Calculated properties

compound  system  method  remark  result
glassy In2O3  In atom (bonded to 5 O; to 6 O without the defect; 2.54 Å from the defect) at an O vacancy (charge 0; the missing O was bonded to 4 In; nearest metals In at 1.6 Å, In at 1.8 Å, In at 2.2 Å, In at 2.5 Å and In at 3.6 Å)  r²SCAN  not checked against measurements; a learned potential made the glass; with the core hole its sign may differ  initial-state ΔBE(In 1s) vs. the In mean in the defect-free film 0.12 eV; change in the atom's initial-state In 1s binding energy on introducing the defect 0.15 eV
dehydrated a-SiO2 surface carrying free OH groups (1.4 per nm²) alongside strained, exposed Si atoms  C atom (in C2H6N; bonded to 3 H and N; one of 2 alike) of reacted Mo(NMe2)4 (split into C6H18MoN3 (on O) and C2H6N (on Si)), 0.69 nm⁻² coverage  PBEsol ΔSCF on r²SCAN+rVV10 geometries  not checked against measurements; one small patch, and a learned potential made the glass; the surface is metastable, as it has a lower form; other products may be lower  core-level C 1s binding-energy shift (relative to C bonded to 3 H and N in gaseous Mo(NMe2)4) 0.39 eV
the gas-phase dissociative electron attachment e⁻ + (SiMe2OMe)2O → (CH3)2SiOSi(CH3)2OCH3 + OCH3⁻  parent molecule: 1,3-dimethoxytetramethyldisiloxane  r²SCAN-D4//ωB97X-D3(BJ)  not checked against measurements  Eth (thermochemical, 0 K) 3.49 eV
gas-phase electron-impact dissociative ionization P(SiH3)2 + e⁻ → P(SiH3)⁺ (rearranged) + SiH3 + 2e⁻  -  CCSD(T)//ωB97X-D3(BJ)  not checked against measurements  Eth (thermochemical, 0 K) 10.94 eV
bare W(110)  reaction Mo(PhEt)2 → C16H19Mo* + H* (by C-H scission; Mo(PhEt)2 = bis(ethylbenzene)molybdenum) at a full inhibitor layer of trimethoxy(propyl)silane (bound by Si(nPr)(OMe)3 → SiC5H13O2* + CH2O* + ½ H2; 2.0 per nm²), less one molecule per cell,, 1.48 nm² cell  rev-vdW-DF2//r²SCAN+rVV10  not checked against measurements; from a constrained structure, not a true saddle; the reference layer relaxed to a lower form  energy of the transition state with respect to the separated reactants -1.21 eV; activation energy from the adsorbed state 0.01 eV; TS energy on the inhibited surface relative to that on the uninhibited surface, each at its best site 2.04 eV
reduced-density amorphous InGaZnO4 (ρ = 4.75 g cm⁻³)  O atom (bonded to 1 Ga and 2 Zn; 2.66 Å from the defect) at an O vacancy (charge +2; the missing O was bonded to 1 In and 3 Zn; nearest metals In at 2.0 Å, Zn at 2.0 Å, Zn at 2.3 Å, Zn at 3.1 Å and Zn at 3.2 Å)  r²SCAN  not checked against measurements; a learned potential made the glass; without the cell's charged background, about 0.2 eV higher per unit of positive charge; with the core hole its sign may differ  initial-state ΔBE(O 1s) vs. the O mean in the defect-free film 0.11 eV; change in the atom's initial-state O 1s binding energy on introducing the defect 0.34 eV
amorphous ternary oxide containing indium and zinc in a mole ratio of 1 to 1  metal with a share of the trapped electrons at an O vacancy holding one H (charge -1; with two electrons trapped on metals)  HSE06 ΔSCF on r²SCAN geometries  not checked against measurements; a learned potential made the glass; without the cell's charged background, about 0.2 eV higher per unit of positive charge; most sites may ionize in a larger cell; some sites aren't minima in HSE06; most sites are probably less stable than at charge +1  In 3d core-level shift (CLS) averaged over 8 In sites and referenced to the mean In binding energy in the defect-free film -0.37 eV; lowest In 3d binding energy shift among 8 In sites with respect to the In average in the defect-free film -0.70 eV; highest indium 3d binding-energy shift among the 8 sites occupied by indium, with that element's mean in the defect-free film taken as zero -0.03 eV
CH3N(CH)CH adsorbed on Mo(110)  -  rev-vdW-DF2  -  shortest C-Mo distance (adsorbate C, surface Mo) 2.12 angstrom; shortest N-Mo distance (adsorbate N, surface Mo) 2.21 angstrom; longest intra-adsorbate C-H bond length 1.13 angstrom; longest intra-adsorbate C-N bond length 1.47 angstrom
gas-phase ion-pair dissociation e⁻ + OsO2Cl2 → OsOCl2⁺ + O⁻ + e⁻  -  PBE0-D3(BJ)//ωB97X-D3(BJ)  not checked against measurements  Eth (thermochemical, 0 K) 12.37 eV
Si0.5Ge0.5(100)(2×1) with one F per dimer atom  etch step (*Si)GeF3 + HF(g) → *SiH + GeF4(g) (HF breaking the last Ge-Si back bond; once the site has reacted with 2 F2), Ge site with initial d(Ge–F) = 1.70, 1.74, 1.75 Å and d(Ge–Si) = 2.38 Å, 1.22 nm² supercell  RPBE//r²SCAN+rVV10  not checked against measurements; one random arrangement of the alloy  adsorption energy before reaction (negative if bound) 0.11 eV; overall reaction energy, separated reactants to separated products -0.80 eV; ΔE_rxn (separated reactants → adsorbed products, before desorption) -0.51 eV; energy change on desorption of the gaseous product -0.30 eV
single H-for-Al substitution 2.2 Å under the mixed Al–Ir termination of IrAl(110)  H sits at the side of the vacancy, whose formation is included  r²SCAN+rVV10 on rescaled rev-vdW-DF2 geometries  the same calculation in rev-vdW-DF2 missed its lab check on pure metals  substitution energy (H taken from gaseous ½ H2, Al returned to solid Al) 2.98 eV; segregation energy E_seg with respect to the same type of site at a depth of 4.4 Å (negative if this site is favoured) 0.05 eV
CH3CCH adsorbed on Ni-terminated δ-Ni2Si(100) (axes b < a < c)  -  detailed balance with unit sticking on rev-vdW-DF2  this method missed its lab check on binding energies  log₁₀ of the desorption rate coefficient in s⁻¹ at 200 °C -3.2; log₁₀ of the desorption rate coefficient in s⁻¹ at 300 °C 0.3; log₁₀ of the desorption rate coefficient in s⁻¹ at 400 °C 2.8